Computed values

When SrGaSbO (R3m) is calculated with r2SCAN with spin-orbit coupling, the r2SCAN+SOC band gap is 1.17 eV.
We ran r2SCAN with spin-orbit coupling on CuZn2GaTe4 (I-42m) and found that its r2SCAN+SOC band gap is 0.99 eV.
We ran r2SCAN with spin-orbit coupling on Bi2Mg16Cd7Te23 (P1) and found that its r2SCAN+SOC band gap is 0.67 eV.